[SCAN] cubic Al2NOSc6 [#225]: volume = 16.9 Å³/atom
[SCAN+rVV10] orthorhombic Mg4O3S [#38]: energy of formation = -2.51 eV/atom
[GGA-PBEsol] MgScZn4 [Pmmm]: density = 5.561 g/cm³, mean distance to the nearest neighbour = 2.639 Å, lattice constant a = 3.045 Å, lattice constant b = 4.330 Å, lattice constant c = 7.492 Å, mean distance from the Mg site to its 14 nearest neighbours = 2.944 Å
[HSE] cubic AgAlScZn [#216]: bulk modulus = 93 GPa
[r2SCAN+SOC] monoclinic Mg2Se3Sn2Te [#8], keeping the Mg2Pb2Se3Te lattice: calculated band gap = 0.66 eV
[GGA-PBEsol] rhombohedral ordered Ge0.625Si0.375 [#160], ε = +2.4% along [11-20], all other strain components zero (remark: without LO-TO splitting): top optical phonon = 395 cm-1
[GGA-PBEsol] PbSnSSe [P2/m], +0.8% biaxial strain in the (010) plane: energy relative to the unstrained cell = 1.094 meV/atom, mean in-plane stress, positive in tension = 0.834 GPa
[rVV10] monoclinic C2N2NiSe2 [#12] (remark: doubtful: the gap is so narrow that the bands may be inverted): mean electron mass = 1.00 m_e
[GFN1-xTB (tight binding)] tetragonal As4B3Sc [#115] (remark: doubtful: it relaxed to a cell whose proportions differ from the given one's by over 8%): volume = 13.7 Å³/atom
[GGA-PBEsol] CsNaMg2As2 [P4mm] (remark: without LO-TO splitting): top optical phonon = 297 cm-1
[GGA-PBEsol] tetragonal CdLi2MgSb2 [#115]: volume = 24.1 Å³/atom
[HSE12] monoclinic Ca2LaO6Ta [#12]: calculated band gap = 5.40 eV
[PET-OMAD-S (machine-learned potential)] In2BAlAs4 [R3m]: bulk modulus = 66 GPa
[DSH+SOC] YWN3 [R3c], at 10 GPa: calculated smallest direct gap = 2.279 eV
[GGA-PBEsol] HfN [P63/mmc]: elastic Debye temperature = 520.5 K; vs measured: HfN (B1, Fm-3m): Debye temperature 421 K (calorimetric, computed per mole of metal atoms, not per mole of all atoms, low-temperature specific heat)
[r2SCAN+D3(BJ)] trigonal Mo2S5TeW [#156], (0001) in-plane biaxial strain of -0.5%: lattice constant a = 3.209 Å, lattice constant c = 18.98 Å, density = 6.507 g/cm³, mean distance to the nearest neighbour = 2.438 Å, shortest distance from Mo to its first shell of neighbours = 2.390 Å, longest distance from Mo to its first shell of neighbours = 2.691 Å
[PET-OMat-S (machine-learned potential)] trigonal CdS4Se2Zn5 [#156]: bulk modulus = 61 GPa
[WC] MgNi2O3 [C2/m]: largest spin moment on one atom = 1.375 μB
[HSE] tetragonal GaO4P [#82], under uniaxial strain of +1.5% in the [110] direction: lattice constant c = 7.408 Å, density = 2.922 g/cm³, mean distance to the nearest neighbour = 1.575 Å, shortest distance from Ga to its first shell of neighbours = 1.819 Å, longest distance from Ga to its first shell of neighbours = 1.819 Å, mean transverse strain = -0.241 %; vs measured: unstrained GaO4P (trigonal, P3121): density 3.567 g/cm³
[GGA-PBEsol] RbMoSO6 [P312] (remark: doubtful; without LO-TO splitting): top optical phonon = 787 cm-1
[HISS] cubic CdGa4MgO8 [#216]: calculated smallest direct gap = 5.086 eV
[BEEF-vdW] hexagonal NbNi2 [#191]: energy of formation = -0.15 eV/atom
[GGA-PBEsol] monoclinic Al4CoCu2NiPt2 [#8]: energy of formation = -0.46 eV/atom
[r²SCAN] orthorhombic F6SrZr [#67]: static permittivity = 10.6